Crystal & Symmetry & Functional & Volume [Å³/atom] \\
\hline
tetragonal Ba$_{2}$Sc$_{3}$Rh$_{9}$ & P4/mmm & r2SCAN meta-GGA & 20 \\